Computed values

Crystal & Symmetry & Method & Result \\
\hline
NaBaUCl6 & P-31c & r2SCAN+U & energy separation to the next valence band of the same spin 0.00 eV \\
Sr$_{2}$PtAuAl$_{4}$ & No. 38 & r2SCAN & reflectivity for light of wavelength 450 nm 43 %; reflectivity for light of wavelength 550 nm 45 %; reflectivity for light of wavelength 633 nm 53 %; reflectivity for light of wavelength 650 nm 55 % \\
La$_{3}$Rh$_{4}$Sn$_{4}$ & No. 217 & r2SCAN & absorptive part of the interband relative permittivity at 3 eV 13; absorptive part of the interband relative permittivity at 5 eV 7.9 \\
Hf$_{2}$VIr$_{3}$ & No. 166 & r2SCAN & N(E$_{F}$) including spin-orbit coupling 0.78 per eV per atom; SOC-corrected cohesive energy 6.86 eV/atom \\
NiU$_{3}$O$_{10}$ & No. 2 & r2SCAN+U & elastic modulus c$_{11}$ 130 GPa; elastic modulus c$_{12}$ 84.6 GPa; elastic modulus c$_{13}$ 74.4 GPa; elastic modulus c$_{22}$ 189 GPa; elastic modulus c$_{23}$ 95.4 GPa; elastic modulus c$_{33}$ 189 GPa \\
MnRh & Cmmm & r2SCAN & ρλ along the worst axis 19.5 ×10⁻¹⁶ Ω m²; spin polarization of the current -17 % \\
Bi$_{2}$MgMnS$_{4}$Br$_{2}$ & No. 12 & HSE06 & theoretical direct gap E$_{g}$^dir 2.53 eV; theoretical energy gap including spin-orbit interaction 1.95 eV \\
KAcO$_{2}$ & No. 166 & r2SCAN & in-plane electron effective mass m*$_{ab}$ 0.39 mₑ; electron effective mass along the c axis 0.43 mₑ \\